DFT results

Formula; Case; Method; Length of the shortest hafnium–oxygen bond [Å]; Longest Hf–O bond length [Å]; Hf–H bond length [Å]; Interatomic distance of the Hf-C bond (substrate to adsorbate) [Å]
clean (-111)-oriented monoclinic HfO2 surface; "surface Hf atom (bonded to 6 O and H, and to C of the adsorbate; 0.8 Å below the adsorbate-free surface's top heavy atom) beside intact adsorbed GaEt3, coverage = 0.76/nm2"; r2SCAN+rVV10; 2.03; 2.26; 2.35; 2.78